Crystal; Symmetry; Theory; Remark; Result
BiO2; C2/c; DFT-HSE06; with spin-orbit coupling; decomposition energy ΔEd (compound minus competing phases) 51 meV atom⁻¹
GaAcN2; #129; DFT-r2SCAN; -; decomposition energy ΔEd (compound minus competing phases) 136 meV atom⁻¹
MgAl2Si10O24; P1; DFT-r2SCAN; -; "decomposition energy ΔEd (compound minus competing phases) 85 meV atom⁻¹; cohesive energy of the solid 6.33 eV atom⁻¹"
Ni23Ge6Se4; Amm2; r2SCAN+rVV10; -; "decomposition energy ΔEd (compound minus competing phases) 11 meV atom⁻¹; DOS at the Fermi level 0.35 per eV per atom"
TlZnScSe3; Cmcm; DFT-HSE06; with spin-orbit coupling; decomposition energy ΔEd (compound minus competing phases) 33 meV atom⁻¹
Th2CAs; #166; r2SCAN+rVV10; -; "decomposition energy ΔEd (compound minus competing phases) 5 meV atom⁻¹; DOS at the Fermi level 0.45 per eV per atom"
W3TcAs8; C2/m; DFT-r2SCAN; with spin-orbit coupling; decomposition energy ΔEd (compound minus competing phases) 51 meV atom⁻¹
Y3DyS6; #11; r2SCAN+rVV10; -; decomposition energy ΔEd (compound minus competing phases) 0 meV atom⁻¹